Simulation summary

[r²SCAN] SrHAsO₄·H₂O (Pbca, orthorhombic): As quadrupolar coupling magnitude = 78.9 MHz, highest zero-field quadrupole resonance frequency of the As nuclei = 39.4 MHz
[r²SCAN] Zr₂VB₆ (P6/mmm, hexagonal): V quadrupolar coupling magnitude = 0.896 MHz, highest zero-field quadrupole resonance frequency of the V nuclei = 0.192 MHz, B-site Vzz = -0.52 ×10²¹ V/m², EFG asymmetry parameter η at the B site = 0.22, B quadrupolar coupling magnitude = 0.506 MHz, highest zero-field quadrupole resonance frequency of the B nuclei = 0.255 MHz
[r²SCAN] ZrZnGa (P-6m2, hexagonal): Zn quadrupolar coupling magnitude = 6.54 MHz, highest zero-field quadrupole resonance frequency of the Zn nuclei = 1.96 MHz, Ga-site Vzz = 6.21 ×10²¹ V/m², EFG asymmetry parameter η at the Ga site = 0.00, Ga quadrupolar coupling magnitude = 25.7 MHz, highest zero-field quadrupole resonance frequency of the Ga nuclei = 12.8 MHz
[r²SCAN] HfVAl₂ (P4/mmm, tetragonal): V quadrupolar coupling magnitude = 3.02 MHz, highest zero-field quadrupole resonance frequency of the V nuclei = 0.647 MHz, Al-site Vzz = -2.25 ×10²¹ V/m², EFG asymmetry parameter η at the Al site = 0.60, Al quadrupolar coupling magnitude = 7.96 MHz, highest zero-field quadrupole resonance frequency of the Al nuclei = 2.25 MHz
[r²SCAN] SrCu₂Sn₂ (C2/m, monoclinic): Cu quadrupolar coupling magnitude = 13.9 MHz, highest zero-field quadrupole resonance frequency of the Cu nuclei = 7.13 MHz, Sn-site Vzz = -20.4 ×10²¹ V/m², EFG asymmetry parameter η at the Sn site = 0.91
[r2SCAN+U] Rb2CrF6 (Fm-3m): Cr quadrupolar coupling magnitude = 40.0 MHz, highest zero-field quadrupole resonance frequency of the Cr nuclei = 20.0 MHz, F-site Vzz = 8.63 ×10²¹ V/m², EFG asymmetry parameter η at the F site = 0.45
[r²SCAN] RbCrP₂O₅S₂ (C2, monoclinic): S quadrupolar coupling magnitude = 26.1 MHz, highest zero-field quadrupole resonance frequency of the S nuclei = 14.1 MHz
[r²SCAN] Ra₂Mg(BO₃)₂ (R-3m, rhombohedral): O quadrupolar coupling magnitude = 4.38 MHz, highest zero-field quadrupole resonance frequency of the O nuclei = 1.22 MHz
[r2SCAN+rVV10] RbKIn2Br4 (P2/m): K quadrupolar coupling magnitude = 0.297 MHz, highest zero-field quadrupole resonance frequency of the K nuclei = 0.168 MHz
[r2SCAN+rVV10] Au₃Bi₂Sb (Cmcm, orthorhombic): Sb quadrupolar coupling magnitude = 53.0 MHz, highest zero-field quadrupole resonance frequency of the Sb nuclei = 15.5 MHz
[r2SCAN+rVV10] Na₂MnPa₂Se₆ (C2/m, monoclinic): Mn quadrupolar coupling magnitude = 15.5 MHz, highest zero-field quadrupole resonance frequency of the Mn nuclei = 4.55 MHz
[r²SCAN] SrZnSbH (P4/nmm, tetragonal): Zn quadrupolar coupling magnitude = 3.95 MHz, highest zero-field quadrupole resonance frequency of the Zn nuclei = 1.19 MHz, Sb-site Vzz = 0.97 ×10²¹ V/m², EFG asymmetry parameter η at the Sb site = 0.00, Sb quadrupolar coupling magnitude = 12.7 MHz, highest zero-field quadrupole resonance frequency of the Sb nuclei = 3.81 MHz
[r²SCAN] KCaBe₂(BO₃)₂F (P-31c, trigonal): O quadrupolar coupling magnitude = 4.00 MHz, highest zero-field quadrupole resonance frequency of the O nuclei = 1.07 MHz, F-site Vzz = 9.40 ×10²¹ V/m², EFG asymmetry parameter η at the F site = 0.00
[r²SCAN] PdPt₄B (C2/c, monoclinic): B quadrupolar coupling magnitude = 0.448 MHz, highest zero-field quadrupole resonance frequency of the B nuclei = 0.224 MHz
[r²SCAN] CaV₂B₆ (Immm, orthorhombic): V quadrupolar coupling magnitude = 2.05 MHz, highest zero-field quadrupole resonance frequency of the V nuclei = 0.403 MHz
[r²SCAN] NaIn(AsO₄)F (C2/c, monoclinic): In quadrupolar coupling magnitude = 148 MHz, highest zero-field quadrupole resonance frequency of the In nuclei = 24.5 MHz, As-site Vzz = -1.60 ×10²¹ V/m², EFG asymmetry parameter η at the As site = 0.17, As quadrupolar coupling magnitude = 12.0 MHz, highest zero-field quadrupole resonance frequency of the As nuclei = 6.05 MHz
[r²SCAN] CaNiAl₃ (I4mm, tetragonal): Ni quadrupolar coupling magnitude = 3.39 MHz, highest zero-field quadrupole resonance frequency of the Ni nuclei = 1.70 MHz
[r2SCAN+rVV10] Y4GeTe2S (P2/m): S quadrupolar coupling magnitude = 1.34 MHz, highest zero-field quadrupole resonance frequency of the S nuclei = 0.731 MHz
[r²SCAN] KBeMnSe₃ (Cmcm, orthorhombic): Be quadrupolar coupling magnitude = 0.142 MHz, highest zero-field quadrupole resonance frequency of the Be nuclei = 0.074 MHz, Mn-site Vzz = 1.72 ×10²¹ V/m², EFG asymmetry parameter η at the Mn site = 0.04, Mn quadrupolar coupling magnitude = 13.7 MHz, highest zero-field quadrupole resonance frequency of the Mn nuclei = 4.12 MHz
[r²SCAN] MgAu6Ge2 (C2/m): Ge quadrupolar coupling magnitude = 26.9 MHz, highest zero-field quadrupole resonance frequency of the Ge nuclei = 4.48 MHz
[r²SCAN] Ti₃NiGa₂ (P4/mmm, tetragonal): Ga quadrupolar coupling magnitude = 34.8 MHz, highest zero-field quadrupole resonance frequency of the Ga nuclei = 17.4 MHz
[r2SCAN+U] CaCuPu₂O₈ (Cmmm, orthorhombic): Cu quadrupolar coupling magnitude = 94.7 MHz, highest zero-field quadrupole resonance frequency of the Cu nuclei = 47.6 MHz
[r2SCAN+rVV10] InCrS₃ (P2₁/m, monoclinic): Cr quadrupolar coupling magnitude = 2.46 MHz, highest zero-field quadrupole resonance frequency of the Cr nuclei = 1.40 MHz
[r²SCAN] ScHfP₂ (I4₁/amd, tetragonal): Hf quadrupolar coupling magnitude = 114 MHz, highest zero-field quadrupole resonance frequency of the Hf nuclei = 24.4 MHz, P-site Vzz = -0.24 ×10²¹ V/m², EFG asymmetry parameter η at the P site = 0.55